Relaxed structures from a DFT study of the reaction MoO2Br2* → MoOBr2* + O* on Mo(110) precovered with 10.7 NH per nm²

They can include metastable forms and reference structures, such as a clean host or a free molecule. Learned potentials proposed many of the starting structures, and made any amorphous part.

A slab (H12Mo64N12), relaxed in rev-vdW-DF2 with the first 32 atoms held:
88
Lattice="10.9074 0 0 -3.6358 10.2836 0 0 0 25" pbc="T T F"
Mo 0 0 6
Mo 2.727 0 6
Mo 5.454 0 6
Mo 8.181 0 6
Mo -0.909 2.571 6
Mo 1.818 2.571 6
Mo 4.545 2.571 6
Mo 7.272 2.571 6
Mo -1.818 5.142 6
Mo 0.909 5.142 6
Mo 3.636 5.142 6
Mo 6.363 5.142 6
Mo -2.727 7.713 6
Mo 0 7.713 6
Mo 2.727 7.713 6
Mo 5.454 7.713 6
Mo 0.909 1.285 8.226
Mo 3.636 1.285 8.226
Mo 6.363 1.285 8.226
Mo 9.089 1.285 8.226
Mo 0 3.856 8.226
Mo 2.727 3.856 8.226
Mo 5.454 3.856 8.226
Mo 8.181 3.856 8.226
Mo -0.909 6.427 8.226
Mo 1.818 6.427 8.226
Mo 4.545 6.427 8.226
Mo 7.272 6.427 8.226
Mo -1.818 8.998 8.226
Mo 0.909 8.998 8.226
Mo 3.636 8.998 8.226
Mo 6.363 8.998 8.226
Mo -0.022 0.069 10.447
Mo 1.815 2.59 10.443
Mo -0.923 2.656 10.434
Mo 3.665 5.069 10.438
Mo -1.84 5.215 10.44
Mo 0.895 5.168 10.443
Mo 6.341 5.177 10.439
Mo -0.021 7.728 10.441
Mo -2.748 7.774 10.449
Mo 2.726 0.001 10.451
Mo 8.124 0.012 10.508
Mo 4.574 2.52 10.468
Mo 7.23 2.612 10.482
Mo 2.725 7.664 10.49
Mo 5.429 7.709 10.455
Mo 1.829 10.254 10.557
Mo 8.968 1.689 12.644
Mo 2.639 3.79 12.566
Mo 1.86 6.252 12.596
Mo 3.479 1.225 12.72
Mo 0.798 1.347 12.728
Mo -0.076 3.882 12.717
Mo 8.047 4.283 12.669
Mo 4.625 6.04 12.722
Mo 7.163 6.821 12.69
Mo 6.26 9.364 12.662
Mo 5.492 3.427 12.778
Mo -0.944 6.502 12.755
Mo 3.732 8.615 12.777
Mo 0.867 8.857 12.778
Mo -1.899 9.084 12.761
Mo 6.404 0.821 12.969
N 8.322 0.035 13.728
N 7.385 2.583 13.72
N 6.335 5.124 13.756
N 5.459 7.7 13.776
N 4.891 1.875 14.042
N -0.479 2.318 13.994
N -1.341 4.872 13.979
N 0.624 7.14 13.96
N -2.284 7.451 14.006
N -0.439 9.863 13.995
N -3.228 10.048 14
N 2.32 9.41 14.104
H 7.362 2.63 14.751
H 6.382 5.142 14.787
H 5.518 7.679 14.805
H 4.682 10.279 14.757
H -0.546 2.334 15.018
H -1.375 4.871 15.006
H 0.67 7.116 14.985
H -2.288 7.496 15.032
H -0.453 9.905 15.021
H -3.26 10.095 15.025
H 4.754 1.833 15.06
H 2.216 9.366 15.127
